4H-silicon carbide, complex of a F-on-C substitution and Si on the C site, 4H host, spin-1/2 pair with charge 0 on two quasi-cubic carbon sites, roughly C1 symmetry / DD-PBE0 on HSE06 geometries / net spin on all the C atoms: 0.26 electrons / net spin on all the F atoms: 0.06 electrons / net spin on all the Si atoms: 0.68 electrons
cubic C (carbon) [Fd-3m], Pt substitutional, q = -1, S = 3/2, approximately Td symmetry / r2SCAN on HSE06 geometries / net spin on all the C atoms: 2.15 electrons / net spin on all the Pt atoms: 0.85 electrons